DFT results

At the transition-state theory on HSE06-D3(BJ)//r²SCAN+rVV10 level, the ligand transfer O* + COF2 → O-COF* + F*, which hands F to a top Si atom (originally bonded to 4 O) on amorphous SiO2 with 1.4 free OH per nm² (1.45 nm² cell) (remark: not checked against measurements; one patch of a glass that a learned potential made; the site is in a strained three-membered ring; the surface is metastable, as it has a lower form) shows a log10 of the rate in s⁻¹ at which a free site reacts over the barrier with the gas at 1 Torr, 150 °C of -12.1, a log10 of the rate in s⁻¹ at which a free site reacts over the barrier with the gas at 1 Torr, 250 °C of -9.6, a log10 of the rate in s⁻¹ at which a free site reacts over the barrier with the gas at 1 Torr, 350 °C of -7.8, a log10 of the rate coefficient in s⁻¹ for crossing the activation barrier from the adsorbed state, 150 °C of -4.8, a log10 of the rate coefficient in s⁻¹ for crossing the activation barrier from the adsorbed state, 250 °C of -1.7 and a log10 of the rate coefficient in s⁻¹ for crossing the activation barrier from the adsorbed state, 350 °C of 0.4.
At the transition-state theory on HSE06-D3(BJ)//r²SCAN+rVV10 with a ωB97M-V cluster correction level, the etch step (*N)2(*NH)Si(CF3) + HCl(g) → (*N)2(*NH)SiCl + CHF3(g) (HCl replacing CF3) on β-Si3N4(0001) with NH2 and NH coverages of 6.0 and 6.0 nm⁻² (periodic slab with a lateral area of 1.50 nm²) (remark: r2SCAN+rVV10 missed its lab check on barriers; a higher saddle may lie on the way) shows a log base 10 of the number of barrier crossings per second per open site from the gas at 250 °C and 1 Torr of -18.3 and a log base 10 of the number of barrier crossings per second per open site from the gas at 600 °C and 1 Torr of -9.6.
At the transition-state theory on HSE06-D3(BJ)//r²SCAN+rVV10 with a ωB97M-V cluster correction level, the etch step (*Ge)3GeH + NF2(g) → (*Ge)3Ge• + NHF2(g) (NF2• taking H) on Ge(111), with one H on each top Ge atom (1.25 nm² cell) (remark: r2SCAN+rVV10 missed its lab check on barriers; semilocal DFT tends to lower or remove radicals' barriers) shows a log base 10 of the number of barrier crossings per second per open site from the gas at 25 °C and 1 Torr of -4.4, a log base 10 of the number of barrier crossings per second per open site from the gas at 250 °C and 1 Torr of -1.3, a log base 10 of the number of barrier crossings per second per open site from the gas at 600 °C and 1 Torr of 0.5 and a log₁₀[k(25 °C)/s⁻¹] for reaction from the adsorbed complex of 4.2.
At the transition-state theory on rev-vdW-DF2//r²SCAN+rVV10 level, the etch step SF4(g) → F (on 1 Si) + SF3 (on 1 Si) (SF4 breaking its S-F bond) on Si(111)-(2×2) in the adatom/rest-atom reconstruction, adsorbate-free (lateral cell area of 1.54 nm²) (remark: not checked against measurements) shows a log10 of the rate in s⁻¹ at which a free site reacts over the barrier with the gas at 1 Torr, 600 °C of 4.0, a log10 of the rate coefficient in s⁻¹ for crossing the activation barrier from the adsorbed state, 25 °C of 10.5, a log10 of the rate coefficient in s⁻¹ for crossing the activation barrier from the adsorbed state, 250 °C of 11.2 and a log10 of the rate coefficient in s⁻¹ for crossing the activation barrier from the adsorbed state, 600 °C of 11.6.